First-principles data

GeS2 in Ibam, -1.2% biaxial strain in the (001) plane by rVV10 => electron effective mass m* 0.56 m₀
monoclinic ZrHf₂SiO₈ in Pm, No. 6 by PBEsol => electron effective mass m* 0.68 m₀